First-principles data

CaPb$_2$Te$_3$ (010) in Immm, no. 71, d$_{slab}$ = 12.8 Å by DFT-LDA => ionization energy 4.8 eV
HfZrS2Se2 in P21/m, neutral Se-on-Hf antisite, 24-atom cell by HSE06+D3 => avg. 1NN radial relaxation around the defect (+ outward, − inward) 0.016 Å, largest host-atom relaxation distance 0.195 Å
hexagonal InGaO$_3$, lead-on-indium substitution, 25% Pb-doped by DFT-LDA => calculated largest eigenvalue gap in the neighborhood of the Fermi level 0.349 eV, calculated energy gap between occupied and unoccupied states 0.000 eV; vs observed: undoped InGaO3 (β-Ga2O3 type, C2/m): band gap 3.3 eV (approximate)
Sn3O4 in P21/c, Ag substituting for Sn (3-fold site), 1 in 12 by HSE06 hybrid DFT (remark: doubtful: it includes the strain energy of another functional's geometry) => ΔE$_{sub}$ 3.8 eV
USiS in P4/nmm, neutral Si vacancy, 24-atom cell, from the pure elements by DFT (PBEsol) => E$_{form}$ 2.3 eV
OsBiSe (010) in P2$_1$/c, no. 14, d$_{slab}$ = 16.0 Å by HISS => electron affinity 4.3 eV
C$_2$BiO$_3$ in C2/m, no. 12, neutral oxygen vacancy (1-fold site), 36-atom host supercell by PBEsol+D3(BJ) => calculated largest eigenvalue gap in the neighborhood of the Fermi level 1.547 eV, calculated energy gap between occupied and unoccupied states 1.547 eV
Mg2PtH4 in Fmmm by DFT (PBEsol) (remark: doubtful: it relaxed to a cell whose proportions differ from the given one's by over 8%) => DOS within ~0.4 eV of E$_F$ 0.101 states/eV per atom
Ag$_7$PdAl in Imm2, no. 44 by LAK (remark: doubtful: it includes the strain energy of another functional's geometry) => formation energy from the elements 0.0 eV per atom
Ba$_3$Cu$_2$Fe$_2$O$_5$Se$_2$ in I4/mmm, no. 139, neutral iron antisite on the copper site, 28-atom host supercell by HSE06 hybrid DFT (remark: not the ground state) => DOS within ~0.4 eV of E$_F$ 0.106 states/eV per atom, spin polarization near the Fermi level -99.99 %, net spin magnetic moment per cell 23 Bohr magnetons, maximum spin magnetic moment on a single atom 3.955 Bohr magnetons
Ba$_2$Ag$_3$GaAl$_4$ in C222, no. 21, strontium-on-barium substitution, substituted fraction x = 1/6 by BEEF-vdW => DOS within ~0.4 eV of E$_F$ 0.548 states/eV per atom
HfTi3Ga2 in Pmc21, (010) surface, 8.3 Å film by rev-vdW-DF2 => work function 4.3 eV
TaTi$_2$Sn$_2$Se$_{10}$ in C2/m, no. 12 by MS-PBEl (remark: doubtful: it includes the strain energy of another functional's geometry) => formation energy from the elements -0.7 eV per atom
Sc$_2$BiO in P4/nmm, no. 129, neutral scandium vacancy (10-fold site), 32-atom host supercell by r2SCAN meta-GGA => DOS within ~0.4 eV of E$_F$ 0.400 states/eV per atom
Au$_4$Ag$_4$Sn (110) in I4/mmm, no. 139, d$_{slab}$ = 12.6 Å by HSE06 hybrid DFT (remark: doubtful: it includes the strain energy of another functional's geometry) => surface formation energy 1.0 J/m^2
LaRh$_2$B$_2$N (100) in I4/mmm, no. 139, d$_{slab}$ = 3.9 Å by r2SCAN meta-GGA => nearest-neighbor distance averaged over all atoms 1.843 Å, z$_{max}$ − z$_{min}$ of the slab's atomic positions 1.899 Å, separation of the closest pair of atoms 1.423 Å
NiTi$_2$O$_5$ in Cmcm, no. 63, neutral oxygen vacancy (next to 1 Ni and 2 Ti), pure-element reservoirs, 48-atom supercell by DFT (PBEsol) => E$_{form}$ 3.9 eV
Rh$_3$Cu (100) in I4/mmm, no. 139, d$_{slab}$ = 3.7 Å by r2SCAN meta-GGA => nearest-neighbor distance averaged over all atoms 2.549 Å, z$_{max}$ − z$_{min}$ of the slab's atomic positions 2.200 Å, separation of the closest pair of atoms 2.525 Å
Au$_4$Ag$_7$Sb in C2/m, no. 12 by DFT (PBEsol) => bulk modulus K 127 GPa
In$_2$AlN$_2$P in Pm, no. 6 by DFT-LDA => DOS within ~0.4 eV of E$_F$ 0.061 states/eV per atom
V2W in Fd-3m, Fe substituting for W, 12.5% Fe by DFT (PBEsol) => DOS within ~0.4 eV of E$_F$ 0.749 states/eV per atom, spin polarization near the Fermi level 16.06 %, net spin magnetic moment per cell 3.284 Bohr magnetons, maximum spin magnetic moment on a single atom 2.459 Bohr magnetons
CoGa2 in P21/m by DFT (PBEsol) => DOS within ~0.4 eV of E$_F$ 0.416 states/eV per atom
ordered GaSe$_{0.375}$S$_{0.625}$ in P1, no. 1 by RS-DDH => calculated largest eigenvalue gap in the neighborhood of the Fermi level 2.272 eV, calculated energy gap between occupied and unoccupied states 2.272 eV
Si9C in I-4, neutral F interstitial, 30-atom cell, Si-rich by HSE06 hybrid DFT (remark: doubtful: it includes the strain energy of another functional's geometry) => E$_{form}$ -1.4 eV